Computed values

We ran r2SCAN+rVV10 on cesium lead protactinium sulfide (Cs2Pb2PaS6) (C2/m) and found that its shortest Pa–S bond length is 2.65 Å, its shortest Pb–S bond length is 2.88 Å and its shortest Cs–S bond length is 3.47 Å.

When Sr2Au2Bi (Cmmm) is calculated with r2SCAN+rVV10, the closest Au–Au contact distance is 2.78 Å, the shortest Au–Bi bond length is 3.09 Å and the shortest Sr–Au bond length is 3.25 Å.

When Ba2Pd6SiSb (R-3m) is calculated with r²SCAN, the shortest Pd–Si bond length is 2.40 Å, the shortest Pd–Sb bond length is 2.59 Å and the shortest Ba–Pd bond length is 3.24 Å.

We ran r2SCAN+rVV10 on calcium platinum antimonide (Ca3PtSb2) (Pnma) and found that its shortest Pt–Sb bond length is 2.73 Å and its shortest Ca–Pt bond length is 2.99 Å.

When SrMgPdZn2 intermetallic (Imm2) is calculated with r²SCAN, the shortest Pd–Zn bond length is 2.57 Å, the shortest Mg–Pd bond length is 2.64 Å and the shortest Sr–Pd bond length is 3.27 Å.

We ran r2SCAN+rVV10 on C12H6Br4O4S (C2/c) and found that its shortest H–O bond length is 0.98 Å, its shortest C–H bond length is 1.08 Å, its shortest C–O bond length is 1.33 Å, its closest C–C contact distance is 1.38 Å, its shortest O–S bond length is 1.45 Å and its shortest C–Br bond length is 1.88 Å.

We ran r2SCAN+rVV10 on bismuth antimonide (Bi11Sb) (Cm) and found that its shortest Bi–Sb bond length is 2.99 Å and its closest Bi–Bi contact distance is 3.06 Å.

We ran r2SCAN+rVV10 on C11H13BrN2O2S2 (P-1) and found that its shortest H–N bond length is 1.03 Å, its shortest C–H bond length is 1.08 Å, its shortest C–N bond length is 1.29 Å, its shortest C–O bond length is 1.34 Å, its closest C–C contact distance is 1.38 Å and its shortest C–S bond length is 1.67 Å.

When cesium calcium titanium fluoride (CsCaTiF6) (C2/m) is calculated with r2SCAN+U, the shortest Ti–F bond length is 1.95 Å, the shortest Ca–F bond length is 2.22 Å and the shortest Cs–F bond length is 3.12 Å.

We ran r²SCAN on barium indium gallium germanide (Ba2InGa4Ge3) (P-4m2) and found that its shortest Ga–Ge bond length is 2.58 Å, its shortest In–Ga bond length is 2.76 Å and its shortest Ba–Ga bond length is 3.48 Å.

When KYTeS (R3m) is calculated with r2SCAN+rVV10, the shortest Y–S bond length is 2.80 Å, the shortest Y–Te bond length is 3.06 Å and the shortest K–S bond length is 3.23 Å.

When Ce2PuHf3N6 (C2/m) is calculated with r²SCAN, the shortest Hf–N bond length is 2.24 Å, the shortest Pu–N bond length is 2.52 Å and the shortest Ce–N bond length is 2.53 Å.